DFT results

r²SCAN+rVV10 predicts that a surface Al atom (bonded to 3 O, and to Cl of the adsorbate; 0.2 Å above the adsorbate-free surface's top heavy atom) beside intact adsorbed SiCl4 on pristine α-Al2O3(0001) (adsorption density 0.73 nm⁻²) (remark: at best metastable, as a reacted form is lower) has an internuclear distance of the aluminum-oxygen bond of 1.70 Å and an Al–Cl(ads) bond length of 2.48 Å.